First-principles data

crystal, space group, functional, result
rhombohedral Pb4SSeTe2, "R3m, rhombohedral", PBEsol, density 7.609 g/cm³; mean distance to the nearest neighbour 2.891 Å; lattice constant a 5.284 Å; lattice constant c 32.35 Å; mean distance from the Pb site to its 4 nearest neighbours 3.016 Å
orthorhombic TiGaSb, "Fdd2, orthorhombic", MACE-MPA-0 (machine-learned potential), formation energy -0.34 eV per atom